Simulation summary

We ran r²SCAN+rVV10 on Cs2NiGeCl6 (space group Fm-3m) and found that its highest magnetic moment on any atom is 1.54 μB, its magnetization is 0.00 T and its lowest energy among non-FM spin configurations, referenced to FM is -47 meV per magnetic atom. When Fe6PtAl (space group No. 166) is calculated with r2SCAN, the highest magnetic moment on any atom is 2.97 μB, the magnetization is 1.92 T, the abs((N_↑ − N_↓)/(N_↑ + N_↓)) at EF is 37 % and the lowest energy among non-FM spin configurations, referenced to FM is 214 meV per magnetic atom. We ran r2SCAN on MnNiGe (space group No. 160) and found that its highest magnetic moment on any atom is 3.67 μB, its magnetization is 1.01 T, its abs((N_↑ − N_↓)/(N_↑ + N_↓)) at EF is 7 % and its lowest energy among non-FM spin configurations, referenced to FM is 9 meV per magnetic atom. We ran r²SCAN+U on K2HgMnCl6 (space group No. 87) and found that its highest magnetic moment on any atom is 4.47 μB, its magnetization is 0.00 T and its lowest energy among non-FM spin configurations, referenced to FM is -13.8 meV per magnetic atom.